Computed values

* BaAgGa2Ge in No. 44: r²SCAN average interband ε₂ between 800 and 2500 nm 29